Formula	Symmetry	Case	Functional	Result
AsTeBr	F4̄3m	(100) face	r²SCAN+rVV10	γ_surf 0.27 J m⁻²
CuSi3	Cmcm	-	r²SCAN	crystal density 3.69 g/cm³; energy relative to competing phases 294 meV atom⁻¹; cohesive energy 4.21 eV atom⁻¹; N(E_F) 0.15 per eV per atom
FeMnF₆	P3̄	-	HSE	computed smallest direct gap 3.34 eV; crystal density 3.02 g/cm³; energy relative to competing phases 11 meV atom⁻¹
Nb₂NiN₄	Pbam	-	r²SCAN	magnetic moment per atom 0.00 Bohr magnetons per atom